Computed values

crystal, case, functional, remark, result
SiI3 on Si-terminated Mo5Si3(110), -, r²SCAN+rVV10//rev-vdW-DF2, "the same calculation in rev-vdW-DF2 missed its lab check; some starts fell apart, so it may be short-lived", "formation energy (against HI(g), SiH4(g) and H2(g)) -3.65 eV"
interstitial fluorine in low-density amorphous InGaZnO4 (5.24 g/cm³), "at a site where it rests at charge -1 as a fluoride ion, with F bonded to Zn at 1.96 Å, Zn at 1.98 Å, Fermi level at the conduction band minimum, against ½F2", HSE06, a learned potential made the glass; not checked against measurements; one site in one model, formation energy (charge -1) -3.55 eV
O-vacancy defect near the interface of an amorphous Al2O3 film on amorphous InGa3Zn2O8, "1.1 Å into the amorphous InGa3Zn2O8 from interface 1, at a site bonded to 2 Ga + 1 In, Fermi level at the VBM of amorphous InGa3Zn2O8, against O2 molecules", r²SCAN, one site in one model; not checked against measurements, formation energy (charge 0) 4.29 eV
interstitial O in amorphous In-Ga oxide (In:Ga = 1:1), "at a site where it rests at charge 0 as a peroxide ion, with O bonded to Ga at 1.93 Å, Ga at 1.94 Å, and O bonded to Ga at 1.98 Å, In at 2.15 Å, Fermi level at the conduction band minimum, against ½O2", HISS, "a learned potential made the glass; not checked against measurements, and a related check on crystals missed; one site in one model", formation energy (charge 0) 1.21 eV
Si-terminated Mo3Si(110) slab with adsorbed cyclo[CH(Si)CHCHCHCH], -, r²SCAN+rVV10//rev-vdW-DF2, the same calculation in rev-vdW-DF2 missed its lab check, "formation energy (against SiH4(g), CH4(g) and H2(g)) 5.77 eV"
Cl-precovered Mo(110) (5.3 Cl per nm²) with adsorbed HCOO, 1.12 nm² cell, RPBE//rev-vdW-DF2, "the same calculation in rev-vdW-DF2 missed its lab check on clean surfaces; the layer rearranges into a higher form than its reference, and a lower one may exist", "formation energy (against H2O(g), CH4(g) and H2(g)) 1.34 eV; change in adsorption energy from the clean surface (positive if weaker) 0.35 eV"
CCH2CH2C/Ru(0001), -, optB88-vdW//rev-vdW-DF2, the same calculation in rev-vdW-DF2 missed its lab check, formation energy (against CH4(g) and H2(g)) 2.88 eV
Al(CH3)2BrCl adsorbed on Al-terminated Al3Ta(110), -, optB88-vdW//rev-vdW-DF2, the same calculation in rev-vdW-DF2 missed its lab check, "formation energy (against Al(s), HBr(g), CH4(g), HCl(g) and H2(g)) -3.20 eV"
flake-C13 adsorbed on Ir(211), "flake-C13: three fused rings of six bare carbon atoms, around one that they share", r²SCAN+rVV10//rev-vdW-DF2, the same calculation in rev-vdW-DF2 missed its lab check, formation energy (against CH4(g) and H2(g)) 22.41 eV
Cl at an interstitial site in amorphous In-Ga-Zn oxide (In:Ga:Zn = 1:1:2 at. ratio), "at a site where it rests at charge -1 as a chloride ion, with Cl bonded to Zn at 2.29 Å, Zn at 2.46 Å, Fermi level at the conduction band minimum, against ½Cl2", HSE06 (relaxed in HSE06), a learned potential made the glass; not checked against measurements; one site in one model, formation energy (charge -1) -0.84 eV
CH2CNHC/Rh(111), -, RPBE//rev-vdW-DF2, the same calculation in rev-vdW-DF2 missed its lab check, "formation energy (against CH4(g), NH3(g) and H2(g)) 5.32 eV"
atomic B adsorbed on Al-terminated θ-CuAl2(001), -, rev-vdW-DF2, this method missed its lab check, formation energy (against BH3(g) and H2(g)) -0.37 eV